Simulation summary

* ScVB4(11-20) surface (space group P6/mmm, #191), 9.1 Å thin film: DFT-LDA density of states within about 0.2 eV of the Fermi energy 0.335 states/eV per atom
* SrIr2CuGa4(11-20) surface (space group R-3m, #166), 4.2 Å thin film: r2SCAN meta-GGA (remark: doubtful) density of states within about 0.2 eV of the Fermi energy 0.427 states/eV per atom